DFT results

vdW-DF2 predicts that substitutional Te on the Cu site (Te(Cu)) (site 2 of 2) in kesterite-type Cu2ZnGeS4 (1 of 8 replaced) (remark: doubtful: it includes the strain energy of another functional's geometry) has a substitution energy of 2.89 eV.
optB88-vdW predicts that substitutional Cs on the Ba site (Cs(Ba)) (14-fold site) in Ba5 Bi3 [P6_3/mcm, No. 193] (1 of 20 replaced) (remark: doubtful: it includes the strain energy of another functional's geometry) has a substitution energy of 0.64 eV.
GGA-PBEsol predicts that Te substituting for Sn in alpha-Sn [Fd-3m] (1 in 32) has a substitution energy of 0.85 eV.
r²SCAN predicts that substitutional N on the O site (N(O)) in C2 Fe1 Li1 O6 [R-3, No. 148] (1 of 24 replaced) (remark: not the ground state) has a substitution energy of 4.11 eV.